{"formula": "Ruddlesden-Popper Sr2TiO4 with 1 Pb for Sr in 4 formula units", "case": "stress-free, space group Cm, the ideal Ruddlesden-Popper cell's axes a ≤ b", "xc": "r2SCAN+rVV10", "remark": "not checked against measurements; includes local shifts around the defects", "average polar shift of Ti in the a direction [Å]": 0.000, "mean Ti polar displacement along the b axis [Å]": 0.026, "avg. Ti polar shift ∥ c [Å]": 0.002}
{"formula": "TiO2 in the rutile structure", "case": "(101) film clamped to the lattice of SnO2, space group Pc, the ideal rutile cell's axes", "xc": "PBEsol", "remark": "not checked against measurements; undoped rutile TiO2 comes out much too soft", "average polar shift of Ti in the a direction [Å]": 0.162, "mean Ti polar displacement along the b axis [Å]": 0.000, "avg. Ti polar shift ∥ c [Å]": 0.099}
{"formula": "rutile TiO2 with 4 Al_Ti and 2 V_O per 12-f.u. cell", "case": "one quasi-random cell, stress-free, space group Pm, the ideal rutile cell's axes a ≤ b", "xc": "PBEsol", "remark": "not checked against measurements; undoped rutile TiO2 comes out much too soft; includes local shifts around the defects", "average polar shift of Ti in the a direction [Å]": 0.019, "mean Ti polar displacement along the b axis [Å]": 0.019, "avg. Ti polar shift ∥ c [Å]": 0.045, "polarization estimated from nominal ionic charges [μC/cm²]": 4.8}
{"formula": "TiO2:Ga,Li (rutile, 2 Ga_Ti + 2 Li_i in 8 f.u.)", "case": "lowest-energy arrangement identified, zero stress, space group C2, ideal rutile cell setting with a ≤ b", "xc": "r2SCAN+rVV10", "remark": "not checked against measurements; functionals give different forms of the rutile cell; undoped rutile TiO2 comes out much too soft; includes local shifts around the defects", "average polar shift of Ti in the a direction [Å]": 0.000, "mean Ti polar displacement along the b axis [Å]": 0.000, "avg. Ti polar shift ∥ c [Å]": 0.001, "polarization estimated from nominal ionic charges [μC/cm²]": 3.7}
{"formula": "TiO2 in the rutile structure", "case": "(100) film strained 50% of the way to the lattice of RuO2, space group Pnn2, the ideal rutile cell's axes", "xc": "r2SCAN+rVV10", "remark": "not checked against measurements; functionals disagree on how polar it is; undoped rutile TiO2 comes out much too soft", "average polar shift of Ti in the a direction [Å]": 0.000, "mean Ti polar displacement along the b axis [Å]": 0.000, "avg. Ti polar shift ∥ c [Å]": 0.072}
{"formula": "anatase polymorph of TiO2 doped substitutionally with 1 Be (for Ti) and interstitially with 2 H per 8 formula units", "case": "minimum-energy configuration among those examined, symmetry P1, at zero applied stress, ideal anatase axes ordered a ≤ b", "xc": "LDA", "remark": "not checked against measurements; includes local shifts around the defects", "average polar shift of Ti in the a direction [Å]": 0.049, "mean Ti polar displacement along the b axis [Å]": 0.001, "avg. Ti polar shift ∥ c [Å]": 0.051, "polarization estimated from nominal ionic charges [μC/cm²]": 12.8}
{"formula": "anatase TiO2 with 2 Y for Ti and 2 interstitial H in 8 formula units", "case": "lowest arrangement found, stress-free, space group P1, the ideal anatase cell's axes a ≤ b", "xc": "PBEsol", "remark": "not checked against measurements; the anatase cell is partly reconstructed; includes local shifts around the defects", "average polar shift of Ti in the a direction [Å]": 0.017, "mean Ti polar displacement along the b axis [Å]": 0.023, "avg. Ti polar shift ∥ c [Å]": 0.051, "polarization estimated from nominal ionic charges [μC/cm²]": 9.6}
{"formula": "anatase TiO2 supercell of 12 formula units with 2 Ti replaced by Bi and 1 O vacancy", "case": "minimum-energy configuration among those examined, symmetry P1, at zero applied stress, ideal anatase axes ordered a ≤ b", "xc": "LDA", "remark": "not checked against measurements; the anatase cell is partly reconstructed; includes local shifts around the defects", "average polar shift of Ti in the a direction [Å]": 0.039, "mean Ti polar displacement along the b axis [Å]": 0.012, "avg. Ti polar shift ∥ c [Å]": 0.004, "polarization estimated from nominal ionic charges [μC/cm²]": 13.9}
{"formula": "TiO2:Y,H (rutile, 1 Y_Ti + 1 H_i in 8 f.u.)", "case": "lowest-energy arrangement identified, zero stress, space group P1, ideal rutile cell setting with a ≤ b", "xc": "LDA", "remark": "not checked against measurements; undoped rutile TiO2 comes out much too soft; includes local shifts around the defects", "average polar shift of Ti in the a direction [Å]": 0.066, "mean Ti polar displacement along the b axis [Å]": 0.042, "avg. Ti polar shift ∥ c [Å]": 0.010, "polarization estimated from nominal ionic charges [μC/cm²]": 14.3}
{"formula": "layered Ruddlesden-Popper perovskite Sr5Ti4O13", "case": "(001) film clamped to the lattice of SrRuO3, space group Ccc2, the ideal Ruddlesden-Popper cell's axes a ≤ b", "xc": "r2SCAN+rVV10", "remark": "not checked against measurements; functionals disagree on whether it's polar; its symmetry isn't settled", "average polar shift of Ti in the a direction [Å]": 0.017, "mean Ti polar displacement along the b axis [Å]": 0.017, "avg. Ti polar shift ∥ c [Å]": 0.000}
{"formula": "perovskite SrTiO3/LaAlO3 (001) superlattice", "case": "P4bm phase, stress-free 1/1 cation-layer sequence, a ≤ b along the pseudocubic axes", "xc": "PBEsol", "remark": "not checked against measurements; omits the quantum motion that keeps real SrTiO3 non-polar", "average polar shift of Ti in the a direction [Å]": 0.000, "mean Ti polar displacement along the b axis [Å]": 0.000, "avg. Ti polar shift ∥ c [Å]": 0.041, "polarization estimated from nominal ionic charges [μC/cm²]": 0.7}
{"formula": "rutile TiO2 with 1 La for Ti and 1 P for Ti in 8 formula units", "case": "lowest arrangement found, stress-free, space group P1, the ideal rutile cell's axes a ≤ b", "xc": "PBEsol", "remark": "not checked against measurements; the rutile cell is partly reconstructed; undoped rutile TiO2 comes out much too soft; includes local shifts around the defects", "average polar shift of Ti in the a direction [Å]": 0.022, "mean Ti polar displacement along the b axis [Å]": 0.069, "avg. Ti polar shift ∥ c [Å]": 0.077, "polarization estimated from nominal ionic charges [μC/cm²]": 49.5}
{"formula": "perovskite cell of 8 SrTiO3 units with 4 of its titanium atoms replaced by zirconium", "case": "single SQS, fully relaxed, space group Cc, pseudocubic a ≤ b ≤ c", "xc": "PBEsol", "remark": "not checked against measurements; omits the quantum motion that keeps real SrTiO3 non-polar; includes local shifts around the defects", "average polar shift of Ti in the a direction [Å]": 0.065, "mean Ti polar displacement along the b axis [Å]": 0.090, "avg. Ti polar shift ∥ c [Å]": 0.090}
{"formula": "scandium- and phosphorus-doped TiO2 anatase (1 Sc and 1 P in place of titanium in 8 formula units)", "case": "most stable of the configurations considered, cell and ions relaxed without stress, Cm (No. 8), a ≤ b along the ideal anatase axes", "xc": "PBEsol", "remark": "not checked against measurements; includes local shifts around the defects", "average polar shift of Ti in the a direction [Å]": 0.000, "mean Ti polar displacement along the b axis [Å]": 0.024, "avg. Ti polar shift ∥ c [Å]": 0.018}
{"formula": "perovskite cell of 8 SrTiO3 units with 4 of its strontium atoms replaced by calcium", "case": "one quasi-random cell, (001) film at -3% biaxial strain, space group P42mc, pseudocubic axes a ≤ b", "xc": "r2SCAN+rVV10", "remark": "not checked against measurements; the perovskite cell's tilts and polarity may come from its cation order; for one orientation of the dopants; omits the quantum motion that keeps real SrTiO3 non-polar; includes local shifts around the defects", "average polar shift of Ti in the a direction [Å]": 0.000, "mean Ti polar displacement along the b axis [Å]": 0.000, "avg. Ti polar shift ∥ c [Å]": 0.265}
{"formula": "perovskite cell of 4 SrTiO3 units with 1 of its titanium atoms replaced by hafnium", "case": "epitaxial (001) film, -1% in-plane biaxial strain, P1 symmetry, axes apc ≤ bpc", "xc": "PBEsol", "remark": "not checked against measurements; functionals give different space groups; for one orientation of the dopants; omits the quantum motion that keeps real SrTiO3 non-polar; includes local shifts around the defects", "average polar shift of Ti in the a direction [Å]": 0.017, "mean Ti polar displacement along the b axis [Å]": 0.017, "avg. Ti polar shift ∥ c [Å]": 0.090}